Computed values

Q: What does scalar-relativistic PBE0 give for the isolated neutral Lu–Ta diatomic system (lowest-energy state found, with respect to the isolated atoms) (remark: not checked against measurements; lacks spin-orbit coupling, which matters here)?
A: The E_int at R = 1.1 Å is 153.8 eV, the E_int at R = 1.2 Å is 94.98 eV, the E_int at R = 1.3 Å is 59.47 eV, the E_int at R = 1.4 Å is 36.92 eV, the E_int at R = 1.5 Å is 22.37 eV and the E_int at R = 1.6 Å is 13.23 eV.

Q: What does scalar-relativistic LDA give for an isolated pair of neutral Hf and Tl atoms (lowest electronic state found, relative to the separate atoms) (remark: not checked against measurements)?
A: The E_int at R = 1 Å is 321.9 eV and the E_int at R = 1.1 Å is 204.1 eV.

Task: estimate the scalar-relativistic CCSD(T) result for the isolated neutral Tc–Re diatomic system (lowest-energy state found, with respect to the isolated atoms) (remark: not checked against measurements).
Answer: E_int at R = 0.35 Å 10746.5 eV and E_int at R = 0.4 Å 7359.1 eV